r2SCAN+rVV10+SOC run on ScPd5Te (P4/mmm), S substituting for Te, 1 in 4 finished: electronic density of states near the Fermi level (within about 0.4 eV) = 0.358 states/eV per atom
DFT (r2SCAN) run on Sc7As2Te2 (Imm2), neutral As vacancy, 33-atom cell (remark: doubtful: the average over energy may be far from the value at the Fermi level itself, and can even change the other way) finished: electronic density of states near the Fermi level (within about 0.4 eV) = 0.939 states/eV per atom